Ti2Bi5Se12 (C2/m)
functional: MACE-MPA-0 (machine-learned potential)
lowest optical phonon at the zone centre (negative if imaginary): 15.05 cm⁻¹

Zr4NiGa (I422)
functional: MACE-MPA-0 (machine-learned potential)
lowest optical phonon at the zone centre (negative if imaginary): 58.81 cm⁻¹

Co2FeAl (Fm-3m), +1.5% uniaxial strain parallel to [111]
functional: r2SCAN meta-GGA
lowest optical phonon at the zone centre (negative if imaginary): 240.7 cm⁻¹

IrPdCuGa (F-43m)
functional: SOGGA
lowest optical phonon at the zone centre (negative if imaginary): 152.8 cm⁻¹

SrGaScS4 (P4/nbm)
functional: HSE06 hybrid DFT
lowest optical phonon at the zone centre (negative if imaginary): 46.22 cm⁻¹

Hf2PdSb3 (P-4m2)
functional: HISS
lowest optical phonon at the zone centre (negative if imaginary): 46.11 cm⁻¹

NiAu2In (P4/mmm)
functional: HSE06 hybrid DFT
lowest optical phonon at the zone centre (negative if imaginary): 66.82 cm⁻¹

zinc-blende AlP (F-43m), +1% uniaxial strain along [110]
functional: DFT (PBEsol)
lowest optical phonon at the zone centre (negative if imaginary): 431.5 cm⁻¹
mean lattice thermal conductivity at 300 K: 85.92 W/(m K)
mean lattice thermal conductivity at 300 K with a single isotope of each element: 85.92 W/(m K)
measured: unstrained AlP (sphalerite, F-43m): thermal conductivity 92 W/(m K) (300 K)

ZnS (R3m), (0001) plane strained biaxially by +4.5%
functional: HSE06 hybrid DFT
lowest optical phonon at the zone centre (negative if imaginary): 58.92 cm⁻¹

ZrTaTi2Si4 (Pm)
functional: PET-OMAD-S (machine-learned potential)
lowest optical phonon at the zone centre (negative if imaginary): 125.2 cm⁻¹

VPd3Se4 (P-43m), fixed VNi3Se4 cell
functional: DFT (PBEsol)
lowest optical phonon at the zone centre (negative if imaginary): 34.97 cm⁻¹

KBiSn2O6 (P4mm)
functional: r2SCAN meta-GGA
lowest optical phonon at the zone centre (negative if imaginary): -53.95 cm⁻¹

Ba2CaPbSe4 (P2/m), fixed Ba2CaPbTe4 cell
functional: DFT (PBEsol)
lowest optical phonon at the zone centre (negative if imaginary): -29.82 cm⁻¹
mean electronic relative permittivity: 6.645
long-wavelength refractive index (mean over directions): 2.578

LaFClI (R3m), (0001) plane strained biaxially by +1.5%
functional: rVV10
lowest optical phonon at the zone centre (negative if imaginary): 75.32 cm⁻¹

hcp Ti, shear strain of +4.5% between the [11-20] and [1-100] directions
functional: DFT (PBEsol)
lowest optical phonon at the zone centre (negative if imaginary): 123.7 cm⁻¹

BaAu2SnSe4 (I222)
functional: DFT (PBEsol)
lowest optical phonon at the zone centre (negative if imaginary): 25.48 cm⁻¹